Crystal  Space group  Functional  G [GPa]  Elastic modulus [GPa]  measured
Mg₂As₂O₇  P3̄  r²SCAN  54  140  -
K2Li2TiO4  P21/c  r²SCAN  19  51  -
IrNiSr₂O₆  Pmn2₁  r2SCAN+U  58  153  -
BeZnTe₂  P4̄m2  r²SCAN  32  81  -
Al2SbAs  Pmm2  r2SCAN+rVV10  37  94  -
GeB₃₁CN₃₁  R3m  r²SCAN  379  853  -
AlBeNi₃Si  P3m1  r²SCAN  72  192  -
Pd₆LaLiB  F4̄3m  r²SCAN  44  119  -
Bi₄Ag₃O₁₂  Im3̄  r²SCAN  51  135  -
antiperovskite SnSr₃O  -  r2SCAN+rVV10  42  98  -
InYSe₂  R3̄m  r2SCAN+rVV10  25  63  -
Bi₂O₃  C2  r²SCAN  22  54  Bi2O3 (β (tetragonal)): Young's modulus 90 GPa (490 nm film on fused quartz, (021) oriented, nanoindentation)
Li4BrCl3  Pm-3m  r²SCAN  22  54  -
Hf3Ti3N5  C2/m  r²SCAN  124  315  -
Ga₇Pd₁₆Ta₂Zr₄  P4/mmm  r²SCAN  61  165  -
Co2Pt5Cu  I4/mmm  r²SCAN  88  234  -
Mo3O4  I41/amd  r2SCAN+U  45  122  -
Pd₇AgO₁₂  P2/m  r²SCAN  52  144  -
SnMoW₁₆V₅Sb  I4mm  r²SCAN  95  250  -
HfMgSe₃  P6₃22  r²SCAN  46  117  -
LaCuTeSe  P21/c  r2SCAN+rVV10  32  82  -
GeSi₅  C2  r2SCAN+rVV10  49  123  -
Al₄Ni₉Si₁₂  F4̄3m  r²SCAN  83  214  -
Ti8Re2Os7Si2  I4/mmm  r²SCAN  154  386  -